Computed values

SnPbTe2 in P4/mmm | DFT-HSE06 (remark: doubtful: it includes the strain energy of another functional's geometry) | energy of mixing from SnTe and PbTe in the Fm-3m structure: 6.904 meV/atom